Task: estimate the HSE06 hybrid DFT result for a Ga vacancy near the interface of SiO<sub>2</sub> on the polar faces of Al<sub>0.25</sub>Ga<sub>0.75</sub>N (5.8 Å into the Al0.25Ga0.75N from interface 1, the metal face, (0001), of Al0.25Ga0.75N against SiO2, at a site bonded to 4 N) (remark: one site in one model; not converged with the cell's size; an unsure charge correction; this method missed its lab check).
Answer: Franck–Condon (vertical) charge transition level, -1 → -2, above the Al<sub>0.25</sub>Ga<sub>0.75</sub>N valence band edge 2.63 eV, energy gained by relaxing the defect in charge state -2 from the geometry of charge state -1 0.69 eV, Franck–Condon (vertical) charge transition level, -2 → -1, above the Al<sub>0.25</sub>Ga<sub>0.75</sub>N valence band edge 1.34 eV, energy gained by relaxing the defect in charge state -1 from the geometry of charge state -2 0.60 eV and ΔQ (-1/-2) 3.6 amu^½ Å

Q: What does HSE06 hybrid DFT give for interstitial O near the Al<sub>2</sub>O<sub>3</sub>/Al<sub>0.25</sub>Ga<sub>0.75</sub>N(0001) interface (4.8 Å into the Al0.25Ga0.75N from interface 1, the Ga face, (0001), of Al0.25Ga0.75N against Al2O3, bonded to 2 Al + 2 Ga at charge +2, bonded to 3 Al at charge -2) (remark: one site in one model; a metastable level; includes a wider rearrangement of the stack; the defect moves or rebonds away from this site; this method missed its lab check; includes rebonding)?
A: The Franck–Condon (vertical) charge transition level, +1 → +2, above the Al<sub>0.25</sub>Ga<sub>0.75</sub>N valence band edge is -0.20 eV, the energy gained by relaxing the defect in charge state +2 from the geometry of charge state +1 is 1.63 eV and the ΔQ (+2/+1) is 5.5 amu^½ Å.